Computed values

At the r²SCAN level, TlAgS2 (P-1) (treated as non-magnetic) shows a calculated density of 6.05 g/cm³ and a cohesive energy Ec of 2.88 eV/atom. According to r2SCAN+U, Li4Mn3V(PO4)4 (Pm) has a calculated density of 3.46 g/cm³ and an E_compound − E_competing phases of 4 meV per atom.